zircon-type ZrSiO4, (110) surface, slab thickness = 4.7 Å | HSE06@PBE | electron affinity χ: 3.10 eV
orthorhombic LaScO3 (Pnma), (001) surface, 5.6 Å film | GGA-PBE | electron affinity χ: 1.85 eV
Li2TaNbO6 (R-3), (11-20) surface, 5.2 Å film | revPBE (remark: doubtful: the cells may differ in a second way, such as a distortion that only some of them made, so their differences needn't come from the stated change) | electron affinity χ: 2.79 eV
InBiGaAlSb4 (I-4), (100) surface, 12.8 Å film | GGA-PBEsol | electron affinity χ: 4.31 eV
rutile hafnium oxide, (001) surface, slab thickness = 4.8 Å | GGA-PBEsol | electron affinity χ: 2.17 eV; vs expt.: HfO2 (phase not stated): electron affinity = 2.7 eV
InGaPAs (P3m1), (11-20) surface, slab thickness = 6.1 Å | r2SCAN meta-GGA | electron affinity χ: 4.49 eV
Al5P2As3 (R3m), (11-20) surface, slab thickness = 5.9 Å | HSE06 hybrid DFT | electron affinity χ: 4.87 eV
scandium chloride (ScCl3) (R-3), freestanding sheet, 1-layer slab | vdW-DF-C09 | electron affinity χ: 4.20 eV
Al2GaAs3 (P3m1), (11-20) surface, slab thickness = 4.0 Å | SCAN | electron affinity χ: 3.71 eV
YAl3N4 (P3m1), (11-20) surface, slab thickness = 8.2 Å | HSE06 hybrid DFT | electron affinity χ: 2.06 eV
scandium aluminate (ScAlO3) (R3c), (11-20) surface, slab thickness = 7.6 Å | GGA-PBE | electron affinity χ: 2.96 eV
zinc-blende cadmium sulfide, (110) surface, slab thickness = 6.2 Å | GGA-PBEsol | electron affinity χ: 4.12 eV; vs expt.: CdS (P63mc): electron affinity = 4.5 eV
Zr2TiSe6 (C2/m), sheet, 1 layer | r2SCAN+D3(BJ) | electron affinity χ: 5.35 eV
GaAl4Sb5 (Imm2), (010) surface, 10.9 Å film | AM05 | electron affinity χ: 3.98 eV
Sc3InN4 (C2/m), (010) surface, 8.1 Å film | GGA-PBE | electron affinity χ: 3.33 eV
Al2SeS (Pmn21), (100) surface, slab thickness = 3.7 Å | r2SCAN meta-GGA | electron affinity χ: 3.29 eV
β-PbO (Pbcm), sheet, 3 layers | DFT-LDA | electron affinity χ: 2.86 eV
zirconium titanate (ZrTiO4) (I-4m2), (100) surface, slab thickness = 3.9 Å | GGA-PBE | electron affinity χ: 3.65 eV
Ga2TeSe (P63mc), freestanding sheet, 1-layer slab | HSE06@PBE (remark: doubtful) | electron affinity χ: 3.83 eV
titanium dioxide (TiO2) (P3121), (10-11) surface, slab thickness = 3.9 Å | GGA-PBEsol | electron affinity χ: 4.76 eV; vs expt.: TiO2 (phase not stated): electron affinity = 4.2 eV (approximate, solar cell photoanode)
InGaSeTe (P3m1), freestanding sheet, 2-layer | PBE+D3(BJ) (remark: doubtful) | electron affinity χ: 4.83 eV
anhydrite (calcium sulfate) (Cmcm), (100) surface, slab thickness = 7.0 Å | HSE06@PBE | electron affinity χ: 1.30 eV
zinc-blende SiGe (F-43m), (110) surface, slab thickness 9.8 Å, H-passivated | HSE06 hybrid DFT | electron affinity χ: 3.19 eV
SrH2 (Fm-3m), (111) surface, 10.2 Å film | GGA-PBE | electron affinity χ: 2.50 eV